With optB88-vdW, we obtain for a (11-20) slab of ordered Ga0.8Al0.2As in #160 (8.1 Å film) (remark: doubtful: it includes the strain energy of another functional's geometry) a surface energy σ of 0.75 J m⁻².
With MACE-MPA-0 (machine-learned potential), we obtain for the (100) surface of WMo5 in P2/m (10.9 Å film) a surface energy σ of 3.25 J m⁻².
Calculations on a (010) slab of ordered Ni2Ge0.5Si0.5 in #31 (5.0 Å film) with r²SCAN (remark: doubtful: it includes the strain energy of another functional's geometry) yield a surface energy σ of 1.96 J m⁻².
Calculations on a (110) slab of NbRuCoAl in #99 (6.5 Å film) with r²SCAN (remark: doubtful: it includes the strain energy of another functional's geometry) yield a surface energy σ of 1.97 J m⁻².
With PBE, we obtain for a (11-20) slab of MgGeN2 in #156 (11.2 Å film) (remark: doubtful: it includes the strain energy of another functional's geometry) a surface energy σ of 1.01 J m⁻².
With PBEsol, we obtain for a (11-20) slab of CoCu in #187 (4.9 Å film) a surface energy σ of 2.33 J m⁻².
Calculations on a (111) slab of Sc3In in #221 (7.7 Å film) with PET-MAD-S 1.6 (machine-learned potential) yield a surface energy σ of 1.32 J m⁻².
Calculations on a (001) slab of Hf2ZrC3 in #71 (14.6 Å film) with PBE (remark: doubtful: it includes the strain energy of another functional's geometry) yield a surface energy σ of 3.71 J m⁻².
With LDA, we obtain for a (110) slab of cubic AlN in #216 (6.2 Å film) (remark: doubtful: it includes the strain energy of another functional's geometry) a surface energy σ of 2.51 J m⁻².
With LDA, we obtain for the (10-10) surface of NiAs-type NiTe in P63/mmc (10.3 Å film) (remark: doubtful: it includes the strain energy of another functional's geometry) a surface energy σ of 0.82 J m⁻².
With PBE+D3, we obtain for a (11-20) slab of AlB2P3 in #156 (3.4 Å film) (remark: doubtful: it includes the strain energy of another functional's geometry) a surface energy σ of 0.84 J m⁻².
Measurements on the (110) surface of GaP (F-43m) find a surface energy of 1.9 J/m² (zinc-blende, (110) face). Calculations on a (110) slab of zinc blende GaP (7.7 Å film) with PET-OMat-S (machine-learned potential) yield a surface energy σ of 0.74 J m⁻².